Calculated properties

DFT (LDA) gives TlSe-type InGaTe2 (space group I4/mcm) (at 4 GPa) (remark: without LO-TO splitting) a highest optical phonon frequency at Γ of 224 cm⁻¹. DFT (PBEsol) predicts that ordered Mg₀.₂Zn₀.₈Se₀.₆Te₀.₄ (space group Cm) (+2% biaxial strain parallel to (001)) (remark: without LO-TO splitting) has a highest optical phonon frequency at Γ of 282 cm⁻¹. DFT (r2SCAN) gives Sc3In2YN6 (space group P2/m) (remark: without LO-TO splitting) a highest optical phonon frequency at Γ of 645 cm⁻¹. DFT (r2SCAN) gives θ-TaN (space group P-6m2) (-1.5% biaxial strain in the (10-10) plane) (remark: without LO-TO splitting) a highest optical phonon frequency at Γ of 584 cm⁻¹. GFN1-xTB (tight binding) predicts that In₂AlP₂As (space group P3m1) (remark: without LO-TO splitting) has a highest optical phonon frequency at Γ of 409 cm⁻¹. DFT (PBEsol) predicts that SnHgS₂ (space group C2) (remark: without LO-TO splitting) has a highest optical phonon frequency at Γ of 241 cm⁻¹. PET-OMAD-S (machine-learned potential) predicts that TiGe (space group P2₁3) (remark: without LO-TO splitting) has a highest optical phonon frequency at Γ of 290 cm⁻¹. MACE-MPA-0 (machine-learned potential) predicts that NiAs-type NbS (space group P63/mmc) (-1% uniaxial strain along [1-100]) (remark: without LO-TO splitting) has a highest optical phonon frequency at Γ of 383 cm⁻¹.